{"formula": "AlScLa2O6", "sg": "C2/m", "case": "on the lattice of La2LuAlO6", "xc": "r2SCAN", "hole effective mass (harmonic mean over directions) [m0]": 1.445}
{"formula": "Al4IrPt3", "sg": "R3", "xc": "PET-OMat-S (machine-learned potential)", "stiffness matrix element C44 [GPa]": 75.78}
{"formula": "TiZr6Te2", "sg": "P-62m", "xc": "LDA", "calculated bandgap energy [eV]": 0.00}
{"formula": "GeO2", "sg": "P6422", "xc": "PBEsol", "calculated Eg^dir [eV]": 3.265, "experimental value": "GeO2 (rutile, P42/mnm): band gap 4.68 eV"}
{"formula": "monoclinic CoGe", "case": "+1.5% shear strain between [010] and [100]", "xc": "PBEsol", "D(E) averaged from about 0.2 eV below to about 0.2 eV above EF [states/eV per atom]": 0.564, "energy relative to the unstrained structure [meV per atom]": 0.988, "shear stress [GPa]": 1.641}
{"formula": "Ga2Ir2Ce", "sg": "I4/mmm", "xc": "PET-OMat-S (machine-learned potential)", "formation energy from the elements [eV per atom]": -0.66}
{"formula": "TlInVO4", "sg": "P-3m1", "xc": "PBE+U", "average volume per atom [Å3/atom]": 17.1}
{"formula": "VTaO4", "sg": "Cmmm", "xc": "SevenNet-l3i5 (machine-learned potential)", "average volume per atom [Å3/atom]": 11.5}
{"formula": "B2 ZnMn", "case": "-1.2% biaxial strain in the (001) plane", "xc": "PBE", "D(E) averaged from about 0.4 eV below to about 0.4 eV above EF [states/eV per atom]": 0.612, "max. atomic spin moment ms [Bohr magnetons]": 3.368, "energy relative to the unstrained structure [meV per atom]": 0.063, "mean biaxial stress (tension positive) [GPa]": -0.002, "experimental value": "unstrained Mn0.50Zn0.50 (alloy, β1, CsCl type, Pm-3m): ordered moment 3.4 μB (for Mn, canted, total Mn moment, neutron diffraction)"}
{"formula": "ordered Ta0.5Nb0.5P", "sg": "Imm2", "xc": "PBE", "remark": "doubtful: it includes the strain energy of another functional's geometry", "formation energy from the elements [eV per atom]": -1.00}
{"formula": "Ti2SnHfBa4O12", "sg": "Amm2", "xc": "PBEsol", "a [Å]": 8.102, "lattice parameter b [Å]": 8.129, "c lattice constant [Å]": 8.230, "ρ_calc [g/cc]": 6.949, "average nearest-neighbor distance [Å]": 2.134}
{"formula": "NbZrPb2O6", "sg": "P4/mmm", "xc": "PBEsol", "average volume per atom [Å3/atom]": 13.7}